Compound, Symmetry, Theory, Result
orthorhombic Cu2Cs3Cl7, "Ccce, No. 68", r2SCAN+rVV10, nearest-neighbour bond length d(Cu–Cl) 2.24 angstrom; nearest-neighbour bond length d(Cs–Cl) 3.46 angstrom
triclinic GaAg2TeSe4, "P1, No. 1", r2SCAN+rVV10, resistivity–mean free path product along the worst axis 89.3 ×10⁻¹⁶ Ω m²
Fe4NiPd2Pt2, C2/m, r²SCAN, average QTAIM atomic volume of Fe 10.8 Å3; average QTAIM atomic volume of Ni 11.6 Å3; average QTAIM atomic volume of Pd 15.3 Å3; average QTAIM atomic volume of Pt 18.1 Å3
monoclinic C6H8ClNO2, "P2_1/c, No. 14", r2SCAN+rVV10, per-atom electron population of the occupied N(2p) states 3.5; mean energy of the filled nitrogen 2p states measured from the valence band edge -6.42 eV; per-atom electron population of the occupied Cl(3p) states 5.7; mean energy of the filled chlorine 3p states measured from the valence band edge -0.31 eV
monoclinic Pd8Si2Te, "C2/m, No. 12", r²SCAN, calculated band gap E_g 0.0 eV
tetragonal KIn(C2O4)2·4H2O, "I4_1/a, No. 88", r2SCAN+rVV10 shifted to the HSE06 gap, RI at 589 nm (polarization ⊥ c) 1.59; refractive index at 589 nm for light polarized along c 1.58
tetragonal Pd3MgSr2Sb4, "P-4m2, No. 115", r²SCAN, average Bader charge of Sr 1.44 e; average Bader charge of Mg 1.57 e; average Bader charge of Pd -0.73 e; average Bader charge of Sb -0.56 e
orthorhombic GaCu2AgS4, "Pmn2_1, No. 31", r²SCAN, nearest-neighbour bond length d(Cu–S) 2.26 angstrom; nearest-neighbour bond length d(Ga–S) 2.28 angstrom; nearest-neighbour bond length d(Ag–S) 2.47 angstrom
KMnAs, P4/nmm, r2SCAN+rVV10, V_zz(K) 0.015 ×10²¹ V/m²; asymmetry parameter η of the K EFG tensor 0.00; absolute value of the nuclear quadrupole coupling constant of potassium 0.022 MHz; maximum potassium nuclear quadrupole resonance (NQR) frequency 0.011 MHz; V_zz(Mn) 2.19 ×10²¹ V/m²; asymmetry parameter η of the Mn EFG tensor 0.00
Y2HfRh5Ga2, P4/mbm, r²SCAN, average QTAIM atomic volume of Y 14.3 Å3; average QTAIM atomic volume of Hf 13.7 Å3; average QTAIM atomic volume of Rh 20.9 Å3; average QTAIM atomic volume of Ga 12.3 Å3
TlTaS2, P63/mmc, r2SCAN+rVV10, heat of formation -1.0 eV atom⁻¹
hexagonal TaRhBa2O6, "P6_3/mmc, No. 194", r²SCAN, pressure coefficient of the band gap dE_g/dP 15.3 meV/GPa; calculated band gap volume deformation potential -2.38 eV; calculated hydrostatic deformation potential of the lowest direct gap (dE/d ln V) -2.38 eV; bulk modulus −V(∂P/∂V) 156 GPa